Calculations on the reaction Rh(EtCp)(CO)2* + O* → Rh(EtCp)(CO)* + CO2* on Rh(111) precovered with 7.6 O per nm² (1.57 nm² cell) with harmonic transition-state theory on RPBE//rev-vdW-DF2 (remark: the layer rearranges into a higher form than its reference, and a lower one may exist; the layer has a lower arrangement that the search missed; the search may have missed a lower arrangement of the layer; may be too fast, as any rise to the separated fragments isn't counted) yield a log10 of the forward rate constant in site⁻¹ s⁻¹ at 200 °C and unit coverages of -1.2, a log10 of the forward rate constant in site⁻¹ s⁻¹ at 300 °C and unit coverages of 1.2 and a log10 of the forward rate constant in site⁻¹ s⁻¹ at 400 °C and unit coverages of 2.9.

Calculations on an O atom (bonded to 1 In and 2 Ga; 3.40 Å from the defect) at an O vacancy holding two H (charge +2; as one H on metal and a hydroxyl; the missing O was bonded to 3 Ga; nearest metals Ga at 1.9 Å, Ga at 2.0 Å, Ga at 2.4 Å, In at 3.3 Å and Ga at 3.3 Å) in amorphous In-Ga oxide (In:Ga = 1:1) with HSE06 on r2SCAN geometries (remark: such values missed their lab check; a learned potential made the glass) yield a ¹⁷O quadrupolar coupling constant C_Q of 5.51 MHz.

With r2SCAN+rVV10, we obtain for the removal of one surface atom as SiCl2(g) on OH-terminated Si(111) (one OH per top Si) with 7.8 OH per nm² replaced by Cl (1.15 nm² cell) (remark: not checked against measurements; an upper bound) a ΔE_removal at the most favorable site found, with any ligands drawn from the surface of 5.92 eV.

Calculations on gaseous Si(allyl)F3 (name: (allyl)trifluorosilane) with binary-encounter-Bethe (BEB) theory on G0W0 levels//ωB97X-D3(BJ) (remark: this method missed its lab check) yield a peak electron-impact TICS of 12.9 Å².

Calculations on Br_O in m-HfO2 (charge +2, spin 1/2, on the O site with 3 Hf at a mean 2.08 Å, about C1 symmetry, nucleus: O with 3 Hf at 2.12 to 2.30 Å and 1 Br at 2.34 Å, with the most spin) with PBEsol on HSE06 geometries (remark: this charge is never the stable one) yield an isotropic ¹⁷O hyperfine constant A_iso of -29.1 MHz, an A_dip(¹⁷O) (A∥ = A_iso + 2A_dip) of -69.1 MHz, a ¹⁷O nuclear quadrupole coupling e²Qq/h of -6.25 MHz and a spin density integrated over the atom's Voronoi cell of 0.437 electrons.

With HSE06 on r2SCAN geometries, we obtain for an O atom (bonded to 1 In and 2 Ga; 2.85 Å from the defect) at interstitial H (charge +1; as a hydroxyl; nearest metals Ga at 2.4 Å, Ga at 2.5 Å, Ga at 2.9 Å, Ga at 2.9 Å and In at 3.4 Å) in amorphous In-Ga-Zn oxide (In:Ga:Zn = 2:3:1) (remark: such values missed their lab check; a learned potential made the glass) a ¹⁷O quadrupolar coupling constant C_Q of 6.32 MHz.

Calculations on niobium interstitial embedded in the layer of an unsupported 2H-MoS2 monolayer with rev-vdW-DF2 (remark: the same atoms are lower as another defect; such values missed their lab check) yield a (+2/+1) CTL above the VBM of -0.78 eV, a (+2/+1) CTL below the CBM of 2.50 eV, an absolute (+2/+1) transition level (vacuum level = 0) of -6.94 eV, a (+1/0) CTL above the VBM of 0.18 eV, a (+1/0) CTL below the CBM of 1.55 eV and an absolute (+1/0) transition level (vacuum level = 0) of -5.98 eV.

Calculations on a supported Fe_2 cluster on W(110) with a half-monolayer (2×1) adlayer of O in 3-fold hollows (lowest form found, including any reaction with the surface) with r2SCAN+rVV10 (remark: it reacts with the surface, and a lower structure may well be missing) yield a closest Fe···Fe contact within the cluster of 2.59 angstrom, a shortest adsorbate–O(surface) distance of 2.19 angstrom, a total Bader charge of the cluster of 0.51 e, a μ_spin(cluster), Hirshfeld of 6.2 Bohr magnetons and an E_adh, frozen free-cluster reference (positive = bound) of 5.88 eV.

Calculations on CoAl (space group Pm-3m) (in compression along [110], other stresses relaxed) with r²SCAN (remark: run without spin, though a magnetic state lies lower at the highest stress) yield a stored elastic energy at 12% strain in compression of 176.2 meV atom⁻¹, a stored elastic energy at 13% strain in compression of 202.0 meV atom⁻¹ and a stored elastic energy at 14% strain in compression of 227.3 meV atom⁻¹.

With r²SCAN, we obtain for Se on P's site next to a vacancy of In in zinc-blende InP (space group F-43m) (charge -2, atom: P with 3 In at 2.52 to 2.53 Å, 2.2 Å from the defect) a ground-state Bader charge of P of -0.66 e and a change in P Bader charge relative to the perfect crystal of 0.16 e.

With transition-state theory on r2SCAN+rVV10 with RPBE's prefactor, we obtain for a single Cr adatom at a close-packed step of Ni(100) (remark: this method missed its lab check on barriers) a terrace site-to-site jump frequency per path at 25 °C of 810000 s⁻¹, a terrace site-to-site jump frequency per path at 100 °C of 1.7e+07 s⁻¹, a terrace site-to-site jump frequency per path at 250 °C of 5.5e+08 s⁻¹ and a terrace site-to-site jump frequency per path at 400 °C of 3.8e+09 s⁻¹.

Calculations on Be on Al's site in YAG (Y3Al5O12) (space group Ia-3d) (on the 24d site with 4 O neighbours at a mean 1.77 Å, with the pure elements as reservoirs) with HSE (remark: not checked against measurements) yield an E_form (EF at midgap) of 2.27 eV, a lowest-formation-energy charge state at midgap of -1 e, a charge-state +3 formation energy (EF at the VB maximum) of 1.50 eV, a charge-state +2 formation energy (EF at the VB maximum) of 2.10 eV and a charge-state -1 formation energy (EF at the VB maximum) of 5.41 eV.

With r2SCAN + one-dimensional multiphonon theory with HSE06 coupling, we obtain for O_N in orthorhombic Si2N2O (space group Cmc2_1) (net spin 0 μB at charge +1 and 1 μB at charge 0) (remark: one charge is never the lowest (negative U); one vibration describes it poorly; from an extrapolated curve; other routes probably dominate; such values missed their lab check badly, and real capture can be far faster) a direct multiphonon electron capture cross-section at 300 K, charge state +1 of 7.8e-19 cm².

Calculations on gaseous MoO(acac) (name: (acetylacetonato)oxomolybdenum) with G0W0@ωB97X-D3(BJ)//ωB97X-D3(BJ) (remark: not checked against measurements; a ground state's spin is unsure) yield an EB of occupied level 1 (numbered from the HOMO, degenerate levels grouped) of 6.3 eV, an EB of occupied level 2 (numbered from the HOMO, degenerate levels grouped) of 6.7 eV, an EB of occupied level 3 (numbered from the HOMO, degenerate levels grouped) of 7.4 eV, an EB of occupied level 4 (numbered from the HOMO, degenerate levels grouped) of 9.4 eV, an EB of occupied level 5 (numbered from the HOMO, degenerate levels grouped) of 10.7 eV and an EB of occupied level 6 (numbered from the HOMO, degenerate levels grouped) of 11.0 eV.

Calculations on a bilayer of MoSiGeN4 (N-Ge-N-Mo-N-Si-N from the bottom) on WSi2N4 in AbBcBbA CaAbAaC stacking (sites lettered from the bottom, anions in capitals, strained to a common lattice) with DFT-LDA (remark: not checked against measurements) yield a valence band edge referenced to the upper vacuum level of -4.791 eV and a conduction band edge with respect to the vacuum level above the slab of -3.935 eV.

With r2SCAN+rVV10 on rescaled rev-vdW-DF2 geometries, we obtain for Si/Ti-terminated C54-TiSi2(131) with one Si atom 0.5 Å below the surface replaced by Mo (axes a < b < c) (remark: the same calculation in rev-vdW-DF2 missed its lab check on pure metals) a substitution energy of Mo for Si relative to bulk Mo and bulk Si of 0.79 eV and a segregation energy relative to the equivalent site 4.6 Å below the surface (negative if this site is favored) of -0.96 eV.